{"compound": "PtNb3N", "space_group": "Pmmm, no. 47", "method": "MACE-MPA-0 (machine-learned potential)", "Voigt–Reuss–Hill shear modulus [GPa]": 67.46, "VRH-averaged elastic modulus E [GPa]": 183.1, "Poisson's ratio (Voigt–Reuss–Hill average)": 0.357, "v_L (polycrystal) [km s⁻¹]": 5.294, "transverse sound velocity v_t of the polycrystalline aggregate [km s⁻¹]": 2.494, "Θ_D (elastic) [K]": 339.3}
{"compound": "AlCuSc2", "space_group": "P4/mmm, no. 123", "method": "vdW-DF2", "min. optical phonon freq. at Γ (imag. as negative) [cm⁻¹]": 119.6}
{"compound": "ZnGaZr6", "space_group": "P-6m2, no. 187", "method": "DFT-LDA", "remark": "doubtful: it includes the strain energy of another functional's geometry", "formation energy [eV per atom]": -0.22}
{"compound": "Ru5Ge", "space_group": "P2/m, no. 10", "system": "under uniaxial strain of +2% in the [010] direction", "method": "HSE", "DOS within ~0.2 eV of E_F [states/eV per atom]": 0.710, "strain energy [meV atom⁻¹]": 4.460, "uniaxial tensile stress (negative in compression) [GPa]": 5.557}